formula & space group & system & method & D(E) averaged from about 0.2 eV below to about 0.2 eV above E$_{F}$ [states/eV per atom] & largest on-site spin moment [Bohr magnetons] \\
\hline
tetragonal Co$_{2}$Ni & I4$_{1}$/amd & (001) surface plane, 10.3 Å film & HSE06 hybrid DFT & 0.325 & 2.137 \\